4H-SiC [P63mc], As on Si's site next to F on C's site, 4H polytype, charge 0, C1 symmetry, atom: the defect's F, with 2 Si as neighbours
functional: r2SCAN
single-atom (Einstein) wavenumber (stiffest axis, with all other atoms held): 638 cm-1
single-atom (Einstein) wavenumber (middle axis, with all other atoms held): 276 cm-1
single-atom (Einstein) wavenumber (softest axis, with all other atoms held): 219 cm-1

wurtzite AlN [P63mc], C on N's site next to Ti on Al's site, charge -1, Cs symmetry, atom: the defect's C, with 3 Al and 1 Ti as neighbours
functional: PBEsol at r2SCAN's lattice
single-atom (Einstein) wavenumber (stiffest axis, with all other atoms held): 758 cm-1